DFT results

LuHfN2 (Fd-3m); r2SCAN; incompressibility 236 GPa
CdNa2SiSe4 (P-421m, #113); r2SCAN; ΔH_f -0.9 eV/atom